Crystal & System & Functional & Minimum Ag-Ru distance from the solute [Å] & Ag solute charge from Bader analysis [e] & Silver solute atomic volume from Voronoi analysis [Å³] \\
\hline
hcp Ru Σ13 (31-40)[0001] symmetric tilt grain boundary containing Ag & energetically preferred site, 0.83 nm² of boundary area per solute atom & r2SCAN & 2.72 & -0.05 & 16.7 \\